Compound; Space group; Functional; DOS near EF (about ±0.4 eV) [states/eV per atom]; Formation energy referenced to the F-43m phases of GaP and GaSb [meV atom⁻¹]
Ga4PSb3; P-43m, cubic; GGA-PBE; 0.042; 45.70